## W15Ru48Ir (Fmm2)
r2SCAN results
shear modulus μ: 180 GPa
Young's modulus E: 458 GPa